Computed values

formula	symmetry	case	method	remark	result
amorphous HfO₂ with 6.7×10¹⁴ OH/cm²	-	reaction TiCl4 → TiCl3* + Cl*, 1.19 nm² cell	HSE06-D3(BJ)//r²SCAN+rVV10	r2SCAN+rVV10 missed its lab check on barriers; a lower path may exist; a proton moves first, over the path's highest saddle; one patch of a glass that a learned potential made	transition-state energy of a proton's move on adsorption (relative to the separated reactants) -1.54 eV
cluster of 4 molybdenum atoms on adsorbate-free CoSi₂(111) whose surface is a Si-Co-Si trilayer	-	lowest form found, unreacted with the surface	r²SCAN+rVV10	this method missed its lab check; the flat form isn't level	energy gain per atom on clustering of isolated adatoms (positive if clustering is favourable) -0.77 eV; E_form per atom (vs. bulk metal) 0.75 eV; E_b/n relative to isolated gas-phase atoms (positive = bound) 5.24 eV; fragmentation energy, N → 2 + 2 atoms, both fragments adsorbed 1.32 eV
monoclinic ZrO₂(1̄11) hydroxylated to 4.5 bridged OH groups/nm²	-	C atom (bonded to 2 O and C) of intact adsorbed acetic acid, coverage 0.75 per nm²	PBEsol ΔSCF on r²SCAN+rVV10 geometries	not checked against measurements; at best metastable, as a reacted form is lower; a bond of the surface opens; less sure, as electrons probably drifted into a level that the hole pulls down	C 1s XPS chemical shift referenced to the C atom bonded to C and 2 O in the free AcOH molecule -1.58 eV
gas-phase reaction CoCp(CO)2 + NH3 → Co(NH2)(CO)2 + CpH	-	-	transition-state theory on PBE0-D3(BJ)//ωB97M-V	not checked against measurements; the products need a change of spin; the barrier from the reactants' complex may be much higher	log10 of the pseudo-first-order rate constant in s⁻¹ at 100 Pa of co-reactant and 200 °C -17.3; log10 of the pseudo-first-order rate constant in s⁻¹ at 100 Pa of co-reactant and 300 °C -13.9; log10 of the pseudo-first-order rate constant in s⁻¹ at 100 Pa of co-reactant and 400 °C -11.4
β-Si₃N₄(0001) substrate with reactive-site densities of 6.0 NH₂/nm² and 6.0 NH/nm²	-	reaction Hf-N-H* + TaCl5 → Hf-N-TaCl4* + HCl (next cycle's ligand exchange; following N-H* + HfCl4 → N-HfCl3* + HCl and then N-HfCl3* + NH3 → N-HfCl2(NH2)* + HCl and then N-HfCl2(NH2)* + NH3 → N-HfCl(NH2)2* + HCl and then N-HfCl(NH2)2* + NH3 → N-Hf(NH2)3* + HCl; the grafted Hf is bonded to one N and two NH2 of the surface), 1.50 nm² cell	rev-vdW-DF2//r²SCAN+rVV10	r2SCAN+rVV10 missed its lab check on barriers; a higher saddle may lie on the way	E_TS relative to separated reactants -1.76 eV; reverse barrier from the adsorbed products 0.61 eV
the gas-phase reaction GeCl2(NMe2)2 → GeCl(NMe2)2 + Cl	-	-	ωB97M(2)//PBE0-D3(BJ)	-	DH_298 (bond dissociation enthalpy) 400.8 kJ mol⁻¹
CH₃O on HfN(100) with mixed Hf/N termination	-	1.03 nm² cell	rev-vdW-DF2	not checked against measurements; the surface itself rearranges; the program warned about an electronic state; may be far too high, as forms that rebuild the surface were set aside	adlayer formation energy per adsorbate at 12.7 nm⁻², from CH₄(g), H₂O(g) and H₂(g) 0.15 eV
bare Cu(111) surface	-	reaction Ru(EtCp)(dmpd) → Ru(dmpd)* + EtCp* (Ru(EtCp)(dmpd) = (2,4-dimethylpentadienyl)(ethylcyclopentadienyl)ruthenium), 0.88 nm² cell, gas at 10 Pa	transition-state theory on r²SCAN+rVV10	this method missed its lab check on sticking probabilities; crowded by its periodic images; the saddle covers only part of the step; with estimated vibrations	log10 of the prefactor of the reaction from the adsorbed state in s⁻¹ at 250 °C 12.1; decadic logarithm of the rate coefficient in s⁻¹ for reaction out of the adsorbed state at 250 °C 1.3
MeOH adsorbed on amorphous SiO2 with 4.1 Si-CH3 per nm²	-	coverage 0.69 per nm², intact	ωB97M-V//r²SCAN+rVV10	not checked against measurements; one small patch, and a learned potential made the glass	binding energy to the surface (negative if bound) -0.44 eV
CH₃ on bare C54-phase TiSi₂(001)	-	coverage 0.64 per nm², intact	rev-vdW-DF2	not checked against measurements; the thin slab distorts; the surface is metastable, as it has a lower form	binding energy to the surface (negative if bound) -2.31 eV
free pair of neutral sulfur and platinum atoms	-	lowest electronic state found, head-on collision, by centre-of-mass energy	scalar-relativistic LDA	not checked against measurements; lacks spin-orbit coupling, which matters here	apsis of the collision at 1 eV 1.566 Å; apsis of the collision at 3 eV 1.526 Å; apsis of the collision at 10 eV 1.424 Å; apsis of the collision at 30 eV 1.265 Å; apsis of the collision at 100 eV 1.042 Å
W	Im3̄m, no. 229	iron on the tungsten sublattice at the γ_us configuration for (112) slip by 1/2[111̄]	RPBE on r²SCAN geometries	not checked against measurements	E_seg at the site nearest the fault plane, negative for binding -0.584 eV